Na$_{3}$Ca$_{2}$NpSe$_{6}$ (C2/m, #12) / HSE / theoretical band gap 1.13 eV